{"formula": "Ge2SbSe3", "sg": "P21/m", "xc": "r2SCAN", "DOS near E_F (about ±0.4 eV) [states/eV per atom]": 0.204}
{"formula": "tetragonal La1 Ru2 Si2 Sr1", "sg": "P4mm, no. 99", "case": "neutral La vacancy defect, periodic cell with 24 atoms", "xc": "PBEsol", "DOS near E_F (about ±0.4 eV) [states/eV per atom]": 0.558}
{"formula": "trigonal Ag4 Cu5", "sg": "P3m1, no. 156", "xc": "vdW-DF2", "DOS near E_F (about ±0.4 eV) [states/eV per atom]": 0.302}
{"formula": "Hf3AuGa3", "sg": "C2/m", "xc": "PBEsol", "DOS near E_F (about ±0.4 eV) [states/eV per atom]": 0.537}
{"formula": "rhombohedral Ag2 Ba3", "sg": "R-3, no. 148", "case": "La dopant on a Ba site (14-fold site), substitution level 1/18", "xc": "PBEsol", "DOS near E_F (about ±0.4 eV) [states/eV per atom]": 1.013}
{"formula": "cubic Ca3 Ge4 Ir4", "sg": "I-43m, no. 217", "case": "neutral B interstitial, periodic cell with 33 atoms", "xc": "optB86b-vdW", "DOS near E_F (about ±0.4 eV) [states/eV per atom]": 0.340}
{"formula": "trigonal Ba1 La1 Pd2 Sb2", "sg": "P-3m1, no. 164", "xc": "HSE06", "remark": "doubtful", "DOS near E_F (about ±0.4 eV) [states/eV per atom]": 0.292}
{"formula": "monoclinic Ga2 Pd1 Y2", "sg": "C2/m, no. 12", "xc": "r2SCAN+SOC", "DOS near E_F (about ±0.4 eV) [states/eV per atom]": 0.635}
{"formula": "tetragonal Cr1 Pt3 Si4 Y2", "sg": "P-4m2, no. 115", "xc": "r2SCAN", "DOS near E_F (about ±0.4 eV) [states/eV per atom]": 0.343, "electron spin polarization in an energy window around E_F [%]": -1.34, "largest local spin magnetic moment μ_spin [μ_B]": 2.872}
{"formula": "cubic ordered Hf0.5Zr0.5Ni2", "sg": "F-43m, no. 216", "case": "neutral Hf vacancy defect, periodic cell with 24 atoms", "xc": "MS-B86bl", "DOS near E_F (about ±0.4 eV) [states/eV per atom]": 0.794}
{"formula": "tetragonal ordered Sr4As0.5P2.5", "sg": "I-4, no. 82", "case": "neutral Sr vacancy defect (site 2 of 2), periodic cell with 28 atoms", "xc": "HSE06", "DOS near E_F (about ±0.4 eV) [states/eV per atom]": 0.732}
{"formula": "monoclinic Cu5 Rh2", "sg": "C2/c, no. 15", "xc": "HSE06", "DOS near E_F (about ±0.4 eV) [states/eV per atom]": 0.512}
{"formula": "tetragonal Mo1 Si1 V2", "sg": "P4_2/mmc, no. 131", "case": "neutral Mo vacancy defect, periodic cell with 32 atoms", "xc": "LDA", "remark": "doubtful: the average over energy may be far from the value at the Fermi level itself, and can even change the other way", "DOS near E_F (about ±0.4 eV) [states/eV per atom]": 0.838}
{"formula": "Y10Sn3As3", "sg": "P-62m", "xc": "PBEsol", "DOS near E_F (about ±0.4 eV) [states/eV per atom]": 0.734}
{"formula": "NiAu3", "sg": "P4/mmm", "xc": "r2SCAN+SOC", "DOS near E_F (about ±0.4 eV) [states/eV per atom]": 0.826}
{"formula": "tetragonal Ag1 Ba1 Cu1 Sb2", "sg": "P4/nmm, no. 129", "case": "neutral Sb vacancy defect (5-fold site), periodic cell with 30 atoms", "xc": "HSE06", "DOS near E_F (about ±0.4 eV) [states/eV per atom]": 0.292}
{"formula": "monoclinic C3 Ga2 Zr5", "sg": "C2/m, no. 12", "case": "Zn dopant on a Ga site, substitution level 1/6", "xc": "PBEsol", "remark": "doubtful: it relaxed to a cell whose proportions differ from the given one's by over 8%", "DOS near E_F (about ±0.4 eV) [states/eV per atom]": 0.394}
{"formula": "tetragonal In3 Sc2 Sr1", "sg": "P4/mmm, no. 123", "case": "Pb dopant on an In site (14-fold site), substitution level 1/12", "xc": "vdW-DF-cx", "DOS near E_F (about ±0.4 eV) [states/eV per atom]": 0.783}
{"formula": "tetragonal Mn1 Nb2 Pd1", "sg": "P4/mmm, no. 123", "case": "Co dopant on a Pd site, substitution level 1/8", "xc": "BEEF-vdW", "DOS near E_F (about ±0.4 eV) [states/eV per atom]": 0.892}
{"formula": "tetragonal Ag1 B2 Cu1 F10", "sg": "P4, no. 75", "xc": "r2SCAN", "remark": "doubtful", "DOS near E_F (about ±0.4 eV) [states/eV per atom]": 0.079, "largest local spin magnetic moment μ_spin [μ_B]": 0.815}
{"formula": "rhombohedral Pd3 Se2 Tl2", "sg": "R-3m, no. 166", "case": "neutral Tl vacancy defect (8-fold site), periodic cell with 28 atoms", "xc": "HSE06", "DOS near E_F (about ±0.4 eV) [states/eV per atom]": 0.394}
{"formula": "tetragonal Al3 Co1 Ni1 Pt1", "sg": "P4/mmm, no. 123", "case": "Au dopant on a Pt site, substitution level 1/8", "xc": "PBEsol", "DOS near E_F (about ±0.4 eV) [states/eV per atom]": 0.441}
{"formula": "spinel Mg2VO4", "case": "Fe dopant on a vanadium site, substitution level 1/4", "xc": "r2SCAN", "remark": "doubtful: this method may have relaxed the cell to another structure than the given one", "DOS near E_F (about ±0.4 eV) [states/eV per atom]": 0.206}
{"formula": "TaAl", "sg": "P63/mmc", "case": "neutral Ta interstitial, 36-atom cell", "xc": "r2SCAN+SOC", "DOS near E_F (about ±0.4 eV) [states/eV per atom]": 0.428}
{"formula": "orthorhombic Ag3 Ba1 Ga4 Pd1 Sr1", "sg": "I2_12_12_1, no. 24", "xc": "r2SCAN+SOC", "DOS near E_F (about ±0.4 eV) [states/eV per atom]": 0.505}
{"formula": "1T-PtSe2", "sg": "P-3m1, no. 164", "case": "In dopant on a Pt site, substitution level 1/9", "xc": "r2SCAN+rVV10", "DOS near E_F (about ±0.4 eV) [states/eV per atom]": 0.211}
{"formula": "orthorhombic Cr1 Pt5", "sg": "Amm2, no. 38", "xc": "r2SCAN", "DOS near E_F (about ±0.4 eV) [states/eV per atom]": 1.252, "largest local spin magnetic moment μ_spin [μ_B]": 3.203}
{"formula": "trigonal B5 Ga1 P6", "sg": "P3m1, no. 156", "xc": "N12", "DOS near E_F (about ±0.4 eV) [states/eV per atom]": 0.092}
{"formula": "rhombohedral Pd2 Te3", "sg": "R-3c, no. 167", "xc": "optB88-vdW", "DOS near E_F (about ±0.4 eV) [states/eV per atom]": 0.524}
{"formula": "orthorhombic Ag1 Co6 Cu1", "sg": "Pmm2, no. 25", "xc": "WC", "DOS near E_F (about ±0.4 eV) [states/eV per atom]": 1.069, "electron spin polarization in an energy window around E_F [%]": -70.62, "largest local spin magnetic moment μ_spin [μ_B]": 1.774}
{"formula": "monoclinic C2 P1 S3 Y6", "sg": "C2/m, no. 12", "xc": "PBEsol", "DOS near E_F (about ±0.4 eV) [states/eV per atom]": 0.165, "arithmetic mean of the Voigt and Reuss shear moduli [GPa]": 74.26, "Young's modulus E in the Hill approximation [GPa]": 180.3, "Poisson's ratio (Voigt–Reuss–Hill average)": 0.214, "aggregate compressional wave velocity V_P [km/s]": 6.458, "polycrystalline shear wave velocity [km/s]": 3.895}
{"formula": "tetragonal O7 Sr3 Ta2", "sg": "I4/mmm, no. 139", "case": "neutral O vacancy defect (site 3 of 3), periodic cell with 24 atoms", "xc": "HSE06", "DOS near E_F (about ±0.4 eV) [states/eV per atom]": 0.234}